Simulation summary

rev-vdW-DF2//r²SCAN+rVV10 gives the reaction O-AlMeCl* + H2O2 → O-AlCl(OOH)* + CH4 (co-reactant's ligand exchange; following O-H* + AlMe2Cl → O-AlMeCl* + CH4; the grafted Al is bonded to one O and one OH of the surface) on α-cristobalite SiO2(101) surface with 4.9 single silanol groups/nm² (1.63 nm² supercell) (remark: not checked against measurements) an adsorption energy prior to reaction (negative values indicate binding) of -0.83 eV, a final-state energy with the by-product desorbed, referenced to the isolated reactants of -1.36 eV, a reaction energy at the best site found, after byproduct desorption and relative to the separated reactants of -1.47 eV, a pre-desorption reaction energy E_rxn (vs. separated reactants) of -1.55 eV and a desorption energy of the gas-phase product of 0.19 eV.

rev-vdW-DF2//r²SCAN+rVV10 gives the etch step (*Ge)2GeBr2 + HBr(g) → (*Ge)GeBr3 + *GeH (HBr breaking the Ge-Ge back bond; once the site has reacted with 1 HBr) on Ge(100)(2×1) with two H atoms per dimer (one on each Ge) (1.28 nm² surface cell) (remark: not checked against measurements) a pre-reaction adsorption energy (negative = favorable) of -0.24 eV and an energy of the product state with respect to the non-interacting reactants of -0.28 eV.

HSE06-D3(BJ)//r²SCAN+rVV10 predicts that the etch step *AlF + *O + HF(g) → *AlF-F + *O-H (HF splitting its H-F bond) on fluorinated α-Al2O3(0001), with 5.1 terminal F and 5.1 bridging F per nm² (at a site with one Al that starts bonded to O at 1.78, O at 1.80, O at 1.88, O at 1.92, O at 1.97 and F at 1.89 Å, 1.37 nm² cell) (remark: not checked against measurements) has a pre-reaction adsorption energy (negative = favorable) of -0.74 eV.

ωB97M-V//r²SCAN+rVV10 with a CCSD(T) cluster correction predicts that the reaction AlCH3(g) + H* → AlH(CH3)* (insertion in a surface bond) at a surface C atom at a step's edge on hydrogen-terminated 4H-SiC (0001) with bilayer-height steps (2.62 nm² surface cell) (remark: not checked against measurements) has an adsorption energy prior to reaction, negative for binding of -0.23 eV and an overall reaction energy, from the separated reactants to the product of -1.27 eV.

r²SCAN+rVV10 gives the reaction O-InCl2* + H2O → O-InCl(OH)* + HCl (co-reactant's ligand exchange; following O-H* + InCl3 → O-InCl2* + HCl; the grafted In is bonded to one O and one OH of the surface) on hydroxylated rutile SnO2(110), with 4.7 terminal OH and 4.7 bridging OH per nm² (1.29 nm² cell) (remark: not checked against measurements; sensitive to the slab's thickness) an adsorption energy prior to reaction, negative for binding of -1.01 eV, an E(separated products, best site found) − E(separated reactants) of 0.50 eV and a pre-desorption reaction energy, from separated reactants to adsorbed products of 0.13 eV.

RPBE//r²SCAN+rVV10 gives the ligand transfer F* + TiCl4 → Cl* + TiFCl3, which hands Cl to a top Hf atom (originally bonded to 6 F) on HfF4 in amorphous form (1.39 nm² surface cell) (remark: not checked against measurements; one site of one small amorphous model) a pre-reaction adsorption energy, negative for a bound state of 0.54 eV, an energy change of reaction, separated reactants to products after desorption of 0.08 eV, an energy of the adsorbed product state with respect to the separated reactants of 0.45 eV and a product desorption energy of -0.36 eV.

RPBE//r²SCAN+rVV10 gives the reaction NH3(g) + Cl* → NH2* + HCl(g) (exchange with a surface group; the molecule's H atom bonds to the surface group's Cl atom, and the rest of the molecule stays on the surface) at a surface In atom on otherwise uncovered (10-10) surface of InN (neighbouring N atom carrying H, lateral cell area 1.61 nm²) (remark: not checked against measurements) an adsorption energy prior to reaction, negative for binding of -1.09 eV and an energy change on going from the separated reactants to the separated products of 0.99 eV.

HSE06-D3(BJ)//r²SCAN+rVV10 predicts that the reaction O-H* + SiCl4 → O-SiCl3* + HCl (first ligand exchange) on hydroxylated wz-ZnO ((10-10)) with surface densities of 3.0 terminal OH, 3.0 bridging OH and 3.0 H2O per nm² (1.34 nm² surface cell) (remark: not checked against measurements) has an adsorption energy prior to reaction, negative for binding of -0.81 eV, an E(separated products, best site found) − E(separated reactants) of -0.86 eV and a pre-desorption reaction energy, from separated reactants to adsorbed products of -0.18 eV.